First-principles data

crystal & symmetry & case & experimental value & functional & remark & result \\
\hline
Sr5Bi2Te2 & Cmce & - & - & r²SCAN+rVV10 & - & ΔHf -1.50 eV per atom \\
SnGeTe₂ & R3m & - & - & r2SCAN & - & D_calc 6.08 g/cm³; energy above the lowest-energy combination of other phases 32 meV atom⁻¹; cohesive energy 3.04 eV per atom \\
CsRbSe2 & P-62m & - & - & G0W0@r²SCAN & - & computed fundamental band gap from G₀W₀ 3.30 eV \\
CaY4Cu4Zn & P4/m & (100) surface & - & r2SCAN & - & surface formation energy 1.09 J/m^2 \\
RuZr₆O(11-1) & P-1 & - & - & r2SCAN & - & surface formation energy 1.76 J/m^2 \\
GeSi2N4 & Pm & - & - & r2SCAN & - & total magnetic moment per atom 0.00 μB per atom \\
BaLiBO₃ & P2₁3 & - & - & r2SCAN & - & bulk modulus 51 GPa \\
Sn₇HgSr₈O₂₄ & P-1 & - & - & r²SCANh & - & total magnetic moment per atom 0.00 μB per atom \\
CaThAsO₈P & I-4m2 & - & - & r2SCAN & - & bulk modulus 127 GPa \\
PdSe & P4₂/m & - & density = 7.8 g/cm³ & r2SCAN & - & D_calc 7.68 g/cm³; energy above the lowest-energy combination of other phases -22 meV atom⁻¹; cohesive energy 3.70 eV per atom \\
Fe₄ThP₂(100) & P4₂/mnm & - & - & r2SCAN & - & surface formation energy 1.59 J/m^2 \\
Nb₂Hf₄Ba₇O₁₈N(001) & I4/mmm & - & - & r2SCAN & - & surface formation energy 0.56 J/m^2 \\
LiCuIn2S4 & I-4 & - & - & r2SCAN & - & D_calc 4.06 g/cm³; cohesive energy 3.63 eV per atom \\
Ga₄Nb₂Ta₇C₆ & P2/m & - & - & PBEsol & - & ΔHf -0.61 eV per atom \\
KBaCa3Co8GaGe7 & I4mm & - & - & r²SCAN+rVV10 & - & computed bandgap 0.00 eV \\
CoW & P6₃/mmc & - & - & r2SCAN & the magnetic order is undecided & total magnetic moment per atom 0.00 μB per atom \\